First-principles data

formula  space group  theory  result
CuNiNb2  P4/mmm, no. 123  DFT-r2SCAN  niobium 4d occupation number per atom 4.4; band center ε_4d − EF of occupied Nb states -2.34 eV; nickel 3d occupation number per atom 8.8; band center ε_3d − EF of occupied Ni states -2.09 eV; copper 3d occupation number per atom 9.6; band center ε_3d − EF of occupied Cu states -3.55 eV
CuNi2FeN  P4/mmm, no. 123  DFT-r2SCAN  iron 3d occupation number per atom 6.5; band center ε_3d − EF of occupied Fe states -3.12 eV; nickel 3d occupation number per atom 8.8; band center ε_3d − EF of occupied Ni states -1.90 eV; copper 3d occupation number per atom 9.8; band center ε_3d − EF of occupied Cu states -2.66 eV
half-Heusler CoMnSb  -  DFT-r2SCAN  manganese 3d occupation number per atom 5.6; band center ε_3d − EF of occupied Mn states -2.82 eV; cobalt 3d occupation number per atom 8.1; band center ε_3d − EF of occupied Co states -1.69 eV; antimony 5s occupation number per atom 1.6; band center ε_5s − EF of occupied Sb states -10.13 eV
In5Ag5Sr2  Pmmm, no. 47  DFT-r2SCAN  silver 4d occupation number per atom 9.8; band center ε_4d − EF of occupied Ag states -5.10 eV; indium 5s occupation number per atom 1.2; band center ε_5s − EF of occupied In states -5.77 eV; indium 5p occupation number per atom 2.6; band center ε_5p − EF of occupied In states -2.75 eV
ordered Ba0.5Sr0.5Ge  Pmc21, no. 26  DFT-r2SCAN  barium 5p occupation number per atom 6.0; band center ε_5p − EF of occupied Ba states -14.04 eV; germanium 4s occupation number per atom 1.6; band center ε_4s − EF of occupied Ge states -8.27 eV; germanium 4p occupation number per atom 3.5; band center ε_4p − EF of occupied Ge states -2.22 eV
FeLa3C4  C2/m, no. 12  DFT-r2SCAN  lanthanum 5d occupation number per atom 2.0; band center ε_5d − EF of occupied La states -2.55 eV; lanthanum 4f occupation number per atom 0.2; band center ε_4f − EF of occupied La states -1.96 eV; iron 3d occupation number per atom 6.8; band center ε_3d − EF of occupied Fe states -1.87 eV
LaNi2Al  P63/mmc  DFT-r2SCAN  lanthanum 5d occupation number per atom 2.2; band center ε_5d − EF of occupied La states -2.42 eV; lanthanum 4f occupation number per atom 0.2; band center ε_4f − EF of occupied La states -1.76 eV; nickel 3d occupation number per atom 8.9; band center ε_3d − EF of occupied Ni states -1.93 eV
TlLiGeF6  P312, no. 149  DFT-r2SCAN  thallium 6s occupation number per atom 1.9; centre of gravity of the occupied Tl 6s states with respect to the top of the valence band -1.23 eV; thallium 6p occupation number per atom 0.3; centre of gravity of the occupied Tl 6p states with respect to the top of the valence band -3.24 eV; germanium 4s occupation number per atom 0.5; centre of gravity of the occupied Ge 4s states with respect to the top of the valence band -7.68 eV
AgNbP2O8  C2/m, no. 12  DFT-r2SCAN  oxygen 2p occupation number per atom 5.0; centre of gravity of the occupied O 2p states with respect to the top of the valence band -4.21 eV
CuAg5Br8  I-4, no. 82  r²SCAN+U+rVV10  silver 4d occupation number per atom 9.8; band center ε_4d − EF of occupied Ag states -2.85 eV; copper 3d occupation number per atom 9.6; band center ε_3d − EF of occupied Cu states -3.08 eV; bromine 4p occupation number per atom 5.5; band center ε_4p − EF of occupied Br states -2.76 eV
Ba6AsSe2I3  C2/m, no. 12  r²SCAN+rVV10  barium 5p occupation number per atom 6.0; band center ε_5p − EF of occupied Ba states -14.85 eV; arsenic 4s occupation number per atom 1.8; band center ε_4s − EF of occupied As states -10.17 eV; arsenic 4p occupation number per atom 5.0; band center ε_4p − EF of occupied As states -2.26 eV
MnRbH3  P63/mmc, no. 194  DFT-r2SCAN  rubidium 4p occupation number per atom 6.0; centre of gravity of the occupied Rb 4p states with respect to the top of the valence band -11.66 eV; manganese 3d occupation number per atom 5.4; centre of gravity of the occupied Mn 3d states with respect to the top of the valence band -2.70 eV; hydrogen 1s occupation number per atom 1.5; centre of gravity of the occupied H 1s states with respect to the top of the valence band -3.56 eV
Co3Y2Si  P63/mmc, no. 194  DFT-r2SCAN  yttrium 4d occupation number per atom 2.3; band center ε_4d − EF of occupied Y states -2.54 eV; cobalt 3d occupation number per atom 7.8; band center ε_3d − EF of occupied Co states -2.48 eV; silicon 3p occupation number per atom 3.3; band center ε_3p − EF of occupied Si states -3.25 eV
GaNaCl3  P21/m, no. 11  r²SCAN+rVV10  gallium 4s occupation number per atom 1.0; centre of gravity of the occupied Ga 4s states with respect to the top of the valence band -6.00 eV; gallium 4p occupation number per atom 1.6; chlorine 3p occupation number per atom 5.5; centre of gravity of the occupied Cl 3p states with respect to the top of the valence band -2.04 eV
C26H22Cu3N8O10  P-1, no. 2  r²SCAN+rVV10  copper 3d occupation number per atom 9.5; centre of gravity of the occupied Cu 3d states with respect to the top of the valence band -1.53 eV; carbon 2p occupation number per atom 2.3; centre of gravity of the occupied C 2p states with respect to the top of the valence band -6.14 eV; oxygen 2p occupation number per atom 4.8; centre of gravity of the occupied O 2p states with respect to the top of the valence band -4.28 eV
ordered CsI0.625Br0.375  R-3m, no. 166  r²SCAN+rVV10  cesium 5p occupation number per atom 6.0; centre of gravity of the occupied Cs 5p states with respect to the top of the valence band -6.78 eV; iodine 5p occupation number per atom 5.8; centre of gravity of the occupied I 5p states with respect to the top of the valence band -0.29 eV; bromine 4p occupation number per atom 5.8; centre of gravity of the occupied Br 4p states with respect to the top of the valence band -0.77 eV
Cu3RhCa2Ge4  P-4m2, no. 115  DFT-r2SCAN  germanium 4p occupation number per atom 3.3; band center ε_4p − EF of occupied Ge states -3.28 eV
NaMgPSO3·9H2O  P21, no. 4  r²SCAN+rVV10  hydrogen 1s occupation number per atom 0.4; centre of gravity of the occupied H 1s states with respect to the top of the valence band -7.29 eV; phosphorus 3p occupation number per atom 1.2; centre of gravity of the occupied P 3p states with respect to the top of the valence band -4.64 eV; oxygen 2p occupation number per atom 5.1; centre of gravity of the occupied O 2p states with respect to the top of the valence band -3.93 eV
C5H6N2OSe  P21/c  r²SCAN+rVV10  carbon 2p occupation number per atom 2.5; centre of gravity of the occupied C 2p states with respect to the top of the valence band -6.14 eV; hydrogen 1s occupation number per atom 0.6; centre of gravity of the occupied H 1s states with respect to the top of the valence band -6.77 eV; oxygen 2p occupation number per atom 4.6; centre of gravity of the occupied O 2p states with respect to the top of the valence band -4.03 eV
PtZr3C  Imma, no. 74  DFT-r2SCAN  zirconium 4d occupation number per atom 2.9; band center ε_4d − EF of occupied Zr states -2.50 eV; platinum 5d occupation number per atom 8.8; band center ε_5d − EF of occupied Pt states -3.92 eV; carbon 2p occupation number per atom 3.4; band center ε_2p − EF of occupied C states -3.21 eV
Zn(NH3)2Cl  C2/c  r²SCAN+rVV10  chlorine 3p occupation number per atom 5.7; band center ε_3p − EF of occupied Cl states -1.68 eV
RhY4Te2Se  P2/m, no. 10  r²SCAN+rVV10  yttrium 4d occupation number per atom 2.0; band center ε_4d − EF of occupied Y states -2.87 eV; rhodium 4d occupation number per atom 8.4; band center ε_4d − EF of occupied Rh states -2.55 eV; tellurium 5s occupation number per atom 1.7; band center ε_5s − EF of occupied Te states -12.22 eV
Ga2AgMgBa  Imm2, no. 44  DFT-r2SCAN  gallium 4p occupation number per atom 2.8; band center ε_4p − EF of occupied Ga states -2.18 eV
Ba2ErNbO6  Fm-3m  DFT-r2SCAN  barium 5p occupation number per atom 5.9; centre of gravity of the occupied Ba 5p states with respect to the top of the valence band -10.73 eV; erbium 5d occupation number per atom 1.3; centre of gravity of the occupied Er 5d states with respect to the top of the valence band -2.41 eV; niobium 4d occupation number per atom 2.6; centre of gravity of the occupied Nb 4d states with respect to the top of the valence band -3.22 eV
Np3ScLi4S8  R-3m, no. 166  DFT-r2SCAN  scandium 3d occupation number per atom 1.6; neptunium 6d occupation number per atom 2.0; neptunium 5f occupation number per atom 4.2; band center ε_5f − EF of occupied Np states -0.98 eV; sulfur 3p occupation number per atom 4.8; band center ε_3p − EF of occupied S states -3.74 eV
Ru5Nb4Mg  P4/mmm, no. 123  DFT-r2SCAN  niobium 4d occupation number per atom 4.0; band center ε_4d − EF of occupied Nb states -3.55 eV; ruthenium 4d occupation number per atom 7.4; band center ε_4d − EF of occupied Ru states -3.26 eV
Sc6Ge2AsS3  C2/m, no. 12  DFT-r2SCAN  arsenic 4s occupation number per atom 1.6; band center ε_4s − EF of occupied As states -11.41 eV; arsenic 4p occupation number per atom 4.1; band center ε_4p − EF of occupied As states -3.19 eV; sulfur 3p occupation number per atom 4.8; band center ε_3p − EF of occupied S states -5.00 eV
Ag6InO8Cl  Fm-3m  DFT-r2SCAN  silver 4d occupation number per atom 9.3; band center ε_4d − EF of occupied Ag states -4.23 eV; indium 5s occupation number per atom 0.6; band center ε_5s − EF of occupied In states -5.65 eV; indium 5p occupation number per atom 0.7; band center ε_5p − EF of occupied In states -4.36 eV
K2Pb(SeO4)2  R-3m  DFT-r2SCAN  selenium 4p occupation number per atom 1.4; centre of gravity of the occupied Se 4p states with respect to the top of the valence band -5.27 eV; oxygen 2p occupation number per atom 4.9; centre of gravity of the occupied O 2p states with respect to the top of the valence band -2.22 eV
Zn6ZrSc  Amm2, no. 38  DFT-r2SCAN  scandium 3d occupation number per atom 2.4; band center ε_3d − EF of occupied Sc states -1.66 eV; zirconium 4d occupation number per atom 4.0; band center ε_4d − EF of occupied Zr states -1.84 eV; zinc 3d occupation number per atom 10; band center ε_3d − EF of occupied Zn states -7.46 eV
Zn7Ti3  C2/m, no. 12  DFT-r2SCAN  titanium 3d occupation number per atom 3.4; band center ε_3d − EF of occupied Ti states -1.48 eV; zinc 3d occupation number per atom 9.9; band center ε_3d − EF of occupied Zn states -7.51 eV
V2MnCoIr2Ga2  P-4m2  DFT-r2SCAN  vanadium 3d occupation number per atom 3.9; band center ε_3d − EF of occupied V states -2.59 eV; manganese 3d occupation number per atom 5.7; band center ε_3d − EF of occupied Mn states -2.71 eV; cobalt 3d occupation number per atom 7.8; band center ε_3d − EF of occupied Co states -2.50 eV